First-principles data

amorphous Si2N2O (1.7 NH2/nm², 3.4 OH/nm², 3.4 NH/nm²), reaction O-H* + HfCl4 → O-HfCl3* + HCl at a full inhibitor layer of (dimethylamino)trimethylsilane (bound by SiMe3(NMe2) + H* → SiC3H9* + C2H7N; 2.5 per nm²), less one molecule per cell,, surface cell area 1.18 nm² by r2SCAN+rVV10 (remark: not checked against measurements; its edge-sharing tetrahedra may be unusually reactive; one patch of a glass that a learned potential made; the slab has a lower form) => reaction energy (from the separated reactants to the adsorbed products) -0.53 eV, reaction energy (from the separated reactants to the separated products) -0.41 eV
otherwise H-covered Si(001)-2×1, reaction I* + H* → HI(g) (recombinative desorption) at the two atoms of one dimer (Ge-I and Ge-H), 2.36 nm² cell by HSE06-D3(BJ)//r2SCAN+rVV10 with a CCSD(T) cluster correction (remark: not checked against measurements) => reaction energy (to the separated products) 2.56 eV
the reaction MoO2I* → MoO2* + I* on Si-terminated hexagonal MoSi2(10-11) by rev-vdW-DF2 (remark: this method puts whole depositions too far uphill; the surface itself rearranges) => reaction energy (each species adsorbed separately) -0.13 eV
surface step NH2* + O* → NH* + OH* on the (321) face of molybdenum by rev-vdW-DF2 (remark: not checked against measurements) => reaction energy (each species adsorbed separately) 0.38 eV